DFT results

## ordered Sn0.5Si0.5O2 (space group #166), at 8 GPa
r²SCAN results
change in volume: -5.910 %

## NiSi3P4 (space group #121), at 4 GPa
GGA-PBE results
change in volume: -3.485 %

## WMoSe2Te2 (space group #156), at 0.5 GPa
PBE+D3(BJ) results
change in volume: -0.962 %

## GeSb2Se4 (space group #119), at 4.5 GPa
GGA-PBEsol results
change in volume: -6.494 %

## SnReS3Se (space group #156), at 1.5 GPa
rVV10 results
change in volume: -3.594 %

## NbMo2TaS8 (space group #187), at 4 GPa
r²SCAN+D3(BJ) results
change in volume: -6.219 %

## ScCuCr2S4 (space group #123), at 2.5 GPa
r²SCAN results
change in volume: -3.159 %

## WNb3S7Se (space group P3m1), at 1.5 GPa
PBE+D3(BJ) results
change in volume: -2.763 %

## Sr2ZrTiO6 (space group #87), at 3 GPa
GGA-PBEsol results
change in volume: -1.722 %

## Rb5PI2 (space group P4/mmm), at 2 GPa
PBE+D3(BJ) results
change in volume: -17.96 %

## Ba2SbNbTe6 (space group P-3m1), at 2 GPa
GGA-PBEsol results
change in volume: -5.838 %

## WC-type NbN (space group P-6m2), at 12 GPa
GGA-PBEsol results
change in volume: -3.263 %

## rutile-type calcium dichloride, at 1.5 GPa
r²SCAN results
change in volume: -3.735 %

## paraelectric LiNbO3 (space group R-3c), at 6 GPa
GGA-PBEsol results
change in volume: -3.540 %

## TeSO6 (space group #148), at 1.5 GPa
GGA-PBEsol results
change in volume: -1.104 %

## Pb2ZnSeTe2 (space group #156), at 6 GPa
r²SCAN results
change in volume: -15.57 %

## PbHfO2S (space group #123), at 3 GPa
GGA-PBE results
change in volume: -2.539 %

## PbCaTi2O6 (space group #123), at 4.5 GPa
GGA-PBE results
change in volume: -2.426 %

## La2S2Te (space group #139), at 6 GPa
GGA-PBEsol results
change in volume: -11.05 %

## BaHfO2F2 (space group #160), at 4.5 GPa
GGA-PBE results
change in volume: -3.607 %

## InBAsSb (space group R3m), at 1 GPa
GGA-PBEsol results
change in volume: -1.546 %

## VNb3N4 (space group R-3m), at 4 GPa
GGA-PBE results
change in volume: -1.266 %

## 4H-carborundum, at 12 GPa
GGA-PBEsol results
change in volume: -4.804 %

## Sr2ZrNbO6 (space group #123), at 8 GPa
r²SCAN results
change in volume: -4.077 %